Compound, Symmetry, Functional, Result
Ti₄TaC₄, No. 87, r2SCAN, ε_2^inter(0.5 eV) 34; ε_2^inter(0.75 eV) 20; ε_2^inter(1 eV) 19; ε_2^inter(1.25 eV) 22; ε_2^inter(1.5 eV) 27; ε_2^inter(2 eV) 23
HfCrC, No. 189, r2SCAN, ε_2^inter(3 eV) 16; ε_2^inter(5 eV) 12